Computed values

Compound & Case & Functional & Remark & Share of the assigned vibration in the band [%] \\
\hline
Rh(111) with no preadsorbed species & band of the skeletal bend at Ni bonded to three C and three Rh (mixed with the skeletal bend at C bonded to Ni and O; Rh-C stretch of C bonded to Ni, O and Rh; one mode per cell) at the reacting site after the step Ni(CO)4 → Ni(CO)3* + CO*, lateral cell size 1.0 nm² & r2SCAN+rVV10 & the product may have lower forms & 35 \\